Computed values

Ba₃Mn₂O₈ (barium manganate(V)) (R3̄m) by r²SCAN+U -> bulk modulus 79 GPa
NASICON-type Na₄Hf₂Ge₃O₁₂ by r²SCAN -> field gradient Vzz (Hf) 9.44 ×10²¹ V/m², field gradient's asymmetry (Hf) 0.00, quadrupole coupling size (Hf) 769 MHz, highest NQR line (Hf) 165 MHz, field gradient Vzz (Ge) 2.51 ×10²¹ V/m², field gradient's asymmetry (Ge) 0.62
Sr₂LaIrO₆ (R3̄) by r²SCAN -> calculated whole band gap of the insulating spin 3.32 eV
Au6Zn8In (R-3) by r²SCAN -> volume 17.8 Å³ per atom